DFT results

gaseous Ni(HCOO)Cp by PW6B95-D3(BJ)//ωB97X-D3(BJ) (remark: the singlet is spin-contaminated, so the true gap may be twice this) → ES − ET 25.5 kJ mol⁻¹
gaseous MoH(N(CH3)2)3 by ωB97M-V//ωB97X-D3(BJ) → ES − ET 5.2 kJ mol⁻¹
gaseous Co(SiH3)(CO)2 by PBE0-D3(BJ)//ωB97X-D3(BJ) (remark: a ground state's spin is unsure) → ES − ET 27.7 kJ mol⁻¹
gaseous Ru(thd)2, thd: 2,2,6,6-tetramethyl-3,5-heptanedionato by ωB97M(2)//PBE0-D3(BJ) → ΔES–T (E_singlet − E_triplet) 46.9 kJ mol⁻¹
gaseous IrO(acac), acac: acetylacetonate by PBE0-D3(BJ)//ωB97X-D3(BJ) (remark: the singlet is spin-contaminated, so the true gap may be twice this; strong spin-orbit coupling is left out) → ES − ET 6.2 kJ mol⁻¹
gaseous WCl4 by PBE0-D3(BJ)//ωB97X-D3(BJ) (remark: the singlet is spin-contaminated, so the true gap may be twice this; strong spin-orbit coupling is left out) → ES − ET 33.1 kJ mol⁻¹
gaseous NiHCp by ωB97M-V//ωB97X-D3(BJ) (remark: the singlet is spin-contaminated, so the true gap may be twice this) → ES − ET 37.1 kJ mol⁻¹
gaseous MoCl4 by PBE0-D3(BJ)//ωB97X-D3(BJ) (remark: the singlet is spin-contaminated, so the true gap may be twice this) → ES − ET 35.2 kJ mol⁻¹
gaseous CuH(CH3)Cl by r²SCAN-D4//ωB97X-D3(BJ) (remark: the singlet is spin-contaminated, so the true gap may be twice this; a species has a lower, rearranged form) → ES − ET 17.1 kJ mol⁻¹
gaseous Ir(EtCp) by PBE0-D3(BJ)//ωB97X-D3(BJ) (remark: strong spin-orbit coupling is left out) → ES − ET 24.8 kJ mol⁻¹
gaseous IrCl2I by ωB97M-V//ωB97X-D3(BJ) (remark: the singlet is spin-contaminated, so the true gap may be twice this; strong spin-orbit coupling is left out) → ES − ET 27.3 kJ mol⁻¹
gaseous Co(acac)(cod), acac: acetylacetonato, cod: 1,5-cyclooctadiene by r²SCAN-D4//PBE0-D3(BJ) (remark: a ground state's spin is unsure) → ΔES–T (E_singlet − E_triplet) -14.5 kJ mol⁻¹
gaseous Mo(SiHCl2)Cl3 by r²SCAN-D4//ωB97X-D3(BJ) (remark: the singlet is spin-contaminated, so the true gap may be twice this) → ES − ET 37.2 kJ mol⁻¹
gaseous PtHF5 by PW6B95-D3(BJ)//ωB97X-D3(BJ) (remark: the singlet is spin-contaminated, so the true gap may be twice this; a species has a lower, rearranged form; strong spin-orbit coupling is left out) → ES − ET 27.7 kJ mol⁻¹
gaseous NiCp2 by PW6B95-D3(BJ)//ωB97X-D3(BJ) (remark: the singlet is spin-contaminated, so the true gap may be twice this) → ES − ET 38.5 kJ mol⁻¹
gaseous Mo(SiH3O)2Cl2 by r²SCAN-D4//ωB97X-D3(BJ) (remark: the singlet is spin-contaminated, so the true gap may be twice this) → ES − ET 41.3 kJ mol⁻¹